formula & symmetry & system & theory & ionization potential [eV] & experiment \\
\hline
BiInI2Br4 & P1 & sheet, 1 layer & PBE0@PBE & 7.76 & - \\
AlN (aluminium nitride) & #216 & (110) surface, film 6.2 angstroms in thickness & r2SCAN & 5.91 & AlN (P63mc): ionisation energy 9.5 eV (air-exposed epitaxial film, unchanged after sputter and anneal, synchrotron ARUPS) \\